[r2SCAN] InGaZnO4 in a low-density amorphous state at 5.53 g/cm³, Zn atom (neighbours O at 1.94, 1.99, 2.01 and 2.02 Å; nearest metal Zn at 2.92 Å; 2.48 Å from the defect) at interstitial H (charge 0; as H on metal; nearest metals Zn at 1.8 Å, Zn at 1.8 Å, Zn at 2.5 Å, Zn at 2.6 Å and Ga at 2.8 Å) (remark: a learned potential made the glass; the structure isn't a minimum in HSE06; this form is never the stable one in HSE06): s-projected atomic spin population (PAW sphere) = -0.002 electrons, p component of the local spin magnetization in the PAW sphere = -0.002 electrons, atomic d spin population ρ_d within the PAW radius = 0.004 electrons